DFT results

NaLiHfZr3N6 in P3112 by PBEsol → incompressibility 181 GPa
In2Hf8N9 in R-3m by r2SCAN → ρ 11.79 g/cm³, E_compound − E_competing phases 60 meV atom⁻¹, E_coh 6.85 eV per atom, density of states at the Fermi energy 0.25 per eV per atom
triclinic Ga₈Li₅NaSb₂Te₁₂ in P1 by HSE06 → calculated band gap with SOC 1.65 eV
monoclinic O₁₃Si₄V₂ in C2 by r2SCAN+U → shear modulus G 13 GPa, Young's modulus (Y) 34 GPa